Computed values

Crystal	Symmetry	System	Functional	Remark	Surface formation energy [J m-2]
tetragonal Sc2CoAl4Ge2(100) surface	I4/mmm	8.0 Å thin film	DFT-r2SCAN	-	1.54
rhombohedral FrRuF6(11-20) surface	R-3m	12.2 Å thin film	DFT-r2SCAN	-	0.09
monoclinic ordered Cd0.8Hg0.2Te(010) surface	Cm	4.6 Å thin film	DFT-r2SCAN	-	0.21
Mg3Rh2Cu	P4/mmm	(101) surface, 11.9 Å film	PET-OMAD-S (machine-learned potential)	-	1.68
rhombohedral ordered Mg0.4Cd0.6S0.6Se0.4(11-20) surface	R3m	4.1 Å thin film	PBEsol+D3	doubtful: it includes the strain energy of another functional's geometry	0.58
monoclinic ordered Zr0.5Ti0.5MoC2(010) surface	C2/m	6.2 Å thin film	PET-OMat-S (machine-learned potential)	-	2.65
monoclinic Sc2CoSi2(010) surface	C2/m	7.8 Å thin film	MS-B86bl	doubtful: it includes the strain energy of another functional's geometry	2.03
orthorhombic Pu2Pt(001) surface	Pnma	9.2 Å thin film	optPBE-vdW	doubtful: it includes the strain energy of another functional's geometry	1.15
cubic TiNbMnRu(110) surface	F-43m	6.5 Å thin film	DFT-r2SCAN	doubtful	2.40
monoclinic Sr5CaO6(010) surface	C2/m	5.4 Å thin film	DFT (LDA)	doubtful: it includes the strain energy of another functional's geometry	1.49
trigonal ordered LaPtSb0.5P0.5(11-20) surface	P3m1	8.8 Å thin film	optB88-vdW	doubtful: it includes the strain energy of another functional's geometry	1.08
tetragonal U2Ni2In(100) surface	P4/mbm	7.4 Å thin film	DFT-r2SCAN	doubtful: the cell isn't fully relaxed	1.50
tetragonal CaHf2Ir2(100) surface	I4/mmm	6.6 Å thin film	r2SCAN+SOC	-	1.76
orthorhombic Hf2IrSi2(100) surface	Immm	3.8 Å thin film	DFT-r2SCAN	-	2.57
tetragonal CaTi2Ga4(100) surface	I4/mmm	6.8 Å thin film	DFT-PBEsol	-	1.57
rhombohedral KPtF6(11-20) surface	R-3	7.4 Å thin film	SevenNet-0 (machine-learned potential)	-	0.10